formula	case	theory	remark	Zn 2p XPS binding energy shift vs. the mean over Zn atoms in the defect-free film [eV]
amorphous InGaZnO4	Zn atom (neighbours O at 1.90, 1.97, 1.97 and 2.02 Å; nearest metal Ga at 2.97 Å), defect-free, quenched sample 6	HSE06 ΔSCF on r2SCAN geometries	not checked against measurements; a learned potential made the glass	-0.53